Simulation summary

At the r²SCAN+rVV10 level, an O atom (in C2H6GaO; bonded to H and Ga, and to Zn of the surface) of the adsorbed product of the step O-GaEt2* + H2O → O-GaEt(OH)* + C2H6 (earlier: GaEt3 binds at O-H and loses Et as C2H6) on hydroxylated wurtzite ZnO(0001), with 5.6 bridging OH per nm² (coverage 0.92 per nm²) (remark: the slab has an unscreened polarization field; the product may have lower forms) shows a bonded O–H distance of 0.96 Å, a bonded O–Ga distance of 1.91 Å, an adsorbate–surface O–Zn bond length of 2.01 Å and a height h above the top non-H atom of the adsorbate-free slab of 0.6 Å. According to rev-vdW-DF2//r²SCAN+rVV10, HfCl4 adsorbed on a full inhibitor layer of bis(dimethylamino)dimethylsilane (bound by SiMe2(NMe2)2 + H* → SiC4H12N* + C2H7N; 1.7 per nm²), less one molecule per cell, on amorphous HfO2 with 6.7 OH per nm² (1.19 nm² cell) (remark: not checked against measurements; one patch of a glass that a learned potential made) has an E_ads of the molecule (negative = bound) of -1.78 eV. At the r²SCAN level, N occupying the oxygen site in amorphous 2:1:1 In-Ga-Zn oxide (on a threefold O site with Ga (1.83, 1.88 Å) and In (2.12 Å) neighbors in the defect-free host, Fermi energy at the conduction band edge, with respect to ½N2 and ½O2) (remark: a learned potential made the glass; not checked against measurements, and a related check on crystals missed; one site in one model) shows an E_form, charge state +1 of 5.13 eV and an E_form, charge state -1 of 4.14 eV. At the HSE06 ΔSCF on r²SCAN geometries level, the selenium–arsenic complex (Se(Si)–As(Si)) in c-elemental silicon (charge +1, atom: As with 3 Si at 2.37 to 2.38 Å, part of the defect) (remark: such values missed their lab check; one k-point can split like atoms by about 0.3 eV) shows an As 3d binding energy minus that of arsenic substituting for silicon in charge state +1 of -1.16 eV. At the HSE06-D3(BJ)//r²SCAN+rVV10 with a ωB97M-V cluster correction level, the reaction N-SiH(NMe2)2* + H → N-SiH(NMe2)* + HNMe2 (ligand's removal by a hydrogen atom; following N-H* + SiH(NMe2)3 → N-SiH(NMe2)2* + HNMe2; the grafted Si is bonded to one NH of the surface) on (0001) surface of β-Si3N4 covered by 6.0 NH2 and 6.0 NH per nm² (1.50 nm² supercell) (remark: not checked against measurements) shows an adsorption energy prior to reaction, negative for binding of -0.03 eV and an energy of the separated products relative to the separated reactants of 0.22 eV. According to r²SCAN-D4//rev-vdW-DF2, the sublimation Sn3(Me)6S3(s) → Sn3(Me)6S3(g) (molecular crystal, space group P21/c, 8 formula units per primitive cell) (remark: the same calculation in rev-vdW-DF2 missed its lab check on differences between like compounds) has a static energy of sublimation ΔE_sub, phonons and molecular vibrations excluded of 108.1 kJ mol⁻¹, a heat of sublimation at 298 K (approximated as static energy − 2RT) of 103.2 kJ mol⁻¹ and a D4 contribution to ΔE_sub (static) of 66.7 kJ mol⁻¹. At the r²SCAN+rVV10 level, polar orthorhombic (Pca21) ZrO2 with Al on 12.5% of the cation sites and F on 6.25% of the anion sites (stress-free, one quasi-random Zr28Al4O60F4 cell, uniform polarization reversal through the tetragonal structure) (remark: the polar phase is strongly distorted; a more distorted form of the stress-free polar phase is lower) shows a volume per cation at the transition state of 33.80 Å³ and a calculated band gap (at the transition state) of 4.5 eV. At the r²SCAN+rVV10 level, the reaction WF6 → WF5* + F* at a full inhibitor layer of aniline (bound by aniline + OH* → C6H6N* + H2O; 4.5 per nm²) on amorphous Al2O3 with 7.2×10¹⁴ OH/cm² (surface cell area 1.11 nm²) (remark: one patch of a glass that a learned potential made; the slab has a lower form) shows a Bader charge on the reacting Al atom in the transition state of 2.60 e, a Bader charge on the reacting O atom in the transition state of -1.46 e, a Bader charge on the reacting W atom in the transition state of 3.17 e and a Bader charge on the reacting F atom in the transition state of -0.86 e. According to HISS, interstitial O near the interface of ZrO2/SiO2 on Si(001) (3.2 Å into the amorphous ZrO2 from interface 3, the second interface of SiO2 with ZrO2, bonded to 3 Zr at charge -2) (remark: one site in one model; shallow levels aren't counted) has a charge state of lowest formation energy over the whole Si band gap of -2 e. According to harmonic transition-state theory on optB88-vdW//rev-vdW-DF2, SiIOCH3* dissociation to CH3O* + SiI* on TaSi2(10-12)-Si (remark: the same calculation in rev-vdW-DF2 missed its lab check on barriers; a pose with a barely broken bond is lower) has a log10 k_fwd (s⁻¹) at 200 °C of 12.7, a log10 k_fwd (s⁻¹) at 300 °C of 12.8 and a log10 k_fwd (s⁻¹) at 400 °C of 12.8. According to PBE0-D3(BJ), the gas-phase reaction Si(nBu)Cl3 → SiHCl3 + C4H8 (C4H8: 1-butene) has an imaginary frequency of the transition state (absolute value) of 305 cm^-1, a length of the C-H bond being cleaved at the first-order saddle point of 2.000 Å, a length of the Si-C bond being cleaved at the first-order saddle point of 2.076 Å and a TS Si-H bond distance (bond being made) of 1.524 Å. According to optB88-vdW//rev-vdW-DF2, the dissociation of adsorbed SiH4 into adsorbed SiH3 and H on the Si-terminated C54-TiSi2(111) surface precovered with 3.7 N(CH3)2/nm² (supercell area of 1.36 nm²) (remark: the same calculation in rev-vdW-DF2 missed its lab check on clean surfaces' barriers; the barrier may be far too high, as the top wasn't joined to the reactant; no saddle, as the path falls straight to the products) has an energy at the proposed path's maximum minus that of the non-interacting adsorbed products of 0.82 eV and a maximum energy along the proposed reaction path, relative to the gas-phase reactant of 0.31 eV. According to r²SCAN with half a core hole, an O atom (neighbours Zn at 1.91 Å (which has 3 O), Zn at 1.96 Å (5 O), In at 2.08 Å (4 O); 2.77 Å from the defect) at an O vacancy (charge 0; the missing O was bonded to 1 In, 1 Ga and 2 Zn; nearest metals Ga at 1.7 Å, Zn at 1.7 Å, Zn at 1.9 Å, In at 2.8 Å and Ga at 3.5 Å) in amorphous oxide with a metal composition of In:Ga:Zn = 1:3:6 (broadened by 1 eV, energy scale aligned to the experimental peak of ZnO) (remark: such values missed their lab check; a learned potential made the glass) has an O K-edge XANES onset energy at σ = 0.25 Mb of 530.58 eV, a centre of gravity of the oxygen K-edge X-ray absorption spectrum over 528–548 eV of 538.50 eV, an O K-edge XAS peak position (1st of 3 peaks) of 536.4 eV, an O K-edge NEXAFS peak energy (2nd peak out of 3) of 541.1 eV and a hν at O K-edge XAS peak 3 of 3 of 545.3 eV. At the r²SCAN level, C migration by the interstitial mechanism in Ta [Im-3m] (at the highest saddle for diffusion in three dimensions, C next to 4 Ta) shows a partial charge on carbon from Bader analysis of -1.72 e and a carbon atomic volume V from Bader partitioning of 11.2 Å³. According to r²SCAN, an O atom (bonded to 3 Ga; 3.14 Å from the defect) at an O vacancy (charge 0; the missing O was bonded to 3 Ga; nearest metals Ga at 1.3 Å, Ga at 1.8 Å, Ga at 1.9 Å, Ga at 3.2 Å and Ga at 3.4 Å) in amorphous Ga2O3 (remark: such values missed their lab check; a learned potential made the glass; includes a lasting rearrangement of the glass) has a C_Q (e²qQ/h) of ¹⁷O of 5.44 MHz and a η (EFG) of 0.16. At the r²SCAN+rVV10//rev-vdW-DF2 level, cyclo[CH(SiI3)CHCHCHCH] adsorbed on Si-terminated hexagonal MoSi2(10-11) (remark: the same calculation in rev-vdW-DF2 missed its lab check on binding energies) shows an adsorption free energy in the harmonic approximation at 200 °C and 10 Pa of -0.19 eV, an adsorption free energy in the harmonic approximation at 300 °C and 10 Pa of 0.13 eV and an adsorption free energy in the harmonic approximation at 400 °C and 10 Pa of 0.45 eV. At the PBEsol on rescaled r²SCAN geometries level, cleavage through a sheet of Sn on Cu sites in the (111) plane of Cu [Fm-3m] (4.52 Sn per nm² or 1 per 4 primitive cells of the plane, neutral cell, cut between atomic planes 2.06 Å apart) (remark: the same calculation in r2SCAN missed its lab check) shows a relaxed ΔW_sep per Sn atom (bulk-to-surface E_seg, negative if embrittling) of -1.52 eV and a relative shift of the relaxed separation work from the pure-crystal value of -33.7 %. According to B2GP-PLYP-D3(BJ)//ωB97X-D3(BJ), gaseous Hf(OtBu)2 (name: bis(tert-butoxo)hafnium) (remark: not checked against measurements) has a vertical ionization potential of 6.23 eV, an adiabatic ionisation potential (AIP) of 5.86 eV, an AEA of 0.12 eV and a negative-ion vertical detachment energy of 0.36 eV. According to ωB97M-V//ωB97X-D3(BJ), Cl⁺ elimination from RuHCl⁺ in vacuum to yield RuH (remark: not checked against measurements) has an energy of dissociation at 0 K of 7.96 eV. According to r²SCAN, an O atom (of a hydroxyl; neighbours In at 2.14 Å (which has 6 O), In at 2.18 Å (6 O), In at 2.22 Å (6 O); H at 1.020 Å; 1.02 Å from the defect) at interstitial H (charge -1; as a hydroxyl; nearest metals Zn at 2.4 Å, Zn at 2.6 Å, Ga at 2.7 Å, In at 2.8 Å and In at 2.8 Å) in amorphous oxide with a metal composition of In:Ga:Zn = 4:2:3 (remark: not checked against measurements; a learned potential made the glass; metals trap two of the electrons, and in HSE06 such forms are almost never as stable as charge +1; without the cell's charged background, about 0.2 eV higher per unit of positive charge; with the core hole its sign may differ) has an initial-state O 1s core-level binding energy shift relative to the O average in the defect-free film of 0.40 eV and a ΔEB(O 1s, initial state) with respect to the same site in the defect-free cell of 0.70 eV. At the r²SCAN + defect scattering theory level, an aluminum antisite on the nickel site (Al(Ni)) in Ni5Al3 [Cmmm, No. 65] (the 4e Ni site, with the a axis shorter than b) (remark: not checked against measurements) shows a Tr(Δρ0)/(3c) (c → 0) of 19.8 μΩ cm per at.%, a dilute-limit defect resistivity per at.% for current along a of 11.5 μΩ cm per at.%, a dilute-limit defect resistivity per at.% for current along b of 34.3 μΩ cm per at.% and a c-axis residual resistivity per atomic percent in the dilute limit of 13.7 μΩ cm per at.%. At the HSE06 on r²SCAN geometries level, an O atom (bonded to 4 In; 3.54 Å from the defect) at an O vacancy holding one H (charge -1; as H on metal; the missing O was bonded to 4 In; nearest metals In at 2.1 Å, In at 2.3 Å, In at 2.3 Å, In at 2.6 Å and Ga at 3.1 Å) in In-Ga-O in the amorphous phase (In:Ga at. ratio 1:1) (remark: such values missed their lab check; a learned potential made the glass; it may ionize in a larger cell; metals trap two of the electrons, and in HSE06 such forms are almost never as stable as charge +1) shows a C_Q (e²qQ/h) of ¹⁷O of 2.17 MHz. At the HSE06 level, nickel on the indium site (Ni(In)) in c-diindium trioxide (8a site, CN = 6 (O), d_avg = 2.18 Å) (remark: this method missed its lab check on levels) shows a ZPL position for hole capture by a center of charge -1 of 1.44 eV, a reorganisation energy λ for hole capture by a centre of charge -1 of 0.88 eV, a mean phonon energy ħω for hole capture at q = -1 of 45 meV, a lower limit on the Huang–Rhys factor for hole capture by a center of charge -1 of 19.5 and a classical hole capture barrier (q = -1) of 0.09 eV. According to r²SCAN+rVV10, a surface O atom (bonded to Si, and to Si of the adsorbate; 0.1 Å above the adsorbate-free surface's top heavy atom) beside the adsorbed product of the step O-H* + SiMe3(NMe2) → O-SiMe3* + HNMe2 on OH-covered 4H-SiC (0001) face (one OH per topmost silicon atom) (1.02 nm⁻² coverage) (remark: an idealized termination; the product may have lower forms) has a bonded O–Si distance of 1.64 Å and an O–Si(ads) bond length of 1.66 Å.